{"formula": "Cr2F5", "sg": "C2/c, monoclinic", "xc": "r2SCAN", "formation enthalpy [eV/atom]": -2.9}
{"formula": "VMgCsO4", "sg": "F-43m, cubic", "xc": "HSE06", "computed minimum direct band gap [eV]": 5.50}